Simulation summary

Task: estimate the r2SCAN+rVV10 result for Co1 Ni4 Rh2 Ru5 [Cm] (remark: doubtful: it includes the strain energy of another functional's geometry).
Answer: energy of mixing from RhCo3Ni2 and RhRu3Ni2 in the Amm2 structure 19.66 meV/atom

Q: What does HSEsol give for Co5 Ni4 Rh2 Ru1 [Cm] (remark: doubtful: it includes the strain energy of another functional's geometry)?
A: The energy of mixing from RhCo3Ni2 and RhRu3Ni2 in the Amm2 structure is -28.47 meV/atom.